Calculated properties

We ran r²SCAN+rVV10 on C$_{18}$H$_{18}$Cl$_{2}$N$_{2}$O$_{2}$ (#2) and found that its Pugh's ratio B/G is 2.99, its speed of sound (longitudinal) is 3.44 km s⁻¹, its transverse speed of sound is 1.65 km s⁻¹, its average acoustic velocity is 1.86 km s⁻¹, its Debye temp. is 261 K and its minimum lattice thermal conductivity is 0.83 W/m·K.
When Cu$_{3}$AsSe$_{4}$ (#31) is calculated with r2SCAN meta-GGA, the Pugh's ratio B/G is 2.43, the speed of sound (longitudinal) is 4.32 km s⁻¹, the transverse speed of sound is 2.22 km s⁻¹, the average acoustic velocity is 2.49 km s⁻¹, the Debye temp. is 267 K and the minimum lattice thermal conductivity is 0.63 W/m·K. When Cu3AsSe4 (I-42m) is measured, the longitudinal speed of sound is 3.5 km/s (298 K, ultrasound) and the transverse speed of sound is 2.1 km/s (298 K, ultrasound). When Cu3AsSe4 (sphalerite, F-43m) is measured, the Debye temperature is 169 K.
We ran r2SCAN meta-GGA on Gd3WO6(BO3) (P63) and found that its Pugh's ratio B/G is 2.15, its speed of sound (longitudinal) is 5.27 km s⁻¹, its transverse speed of sound is 2.82 km s⁻¹, its average acoustic velocity is 3.15 km s⁻¹, its Debye temp. is 407 K and its minimum lattice thermal conductivity is 1.1 W/m·K.
We ran r2SCAN meta-GGA on Sc$_{3}$HfPd$_{4}$ (#166) (remark: metallic, and in good metals electrons carry most of the heat) and found that its Pugh's ratio B/G is 3.13, its speed of sound (longitudinal) is 4.58 km s⁻¹, its transverse speed of sound is 2.17 km s⁻¹, its average acoustic velocity is 2.44 km s⁻¹, its Debye temp. is 277 K and its minimum lattice thermal conductivity is 0.72 W/m·K.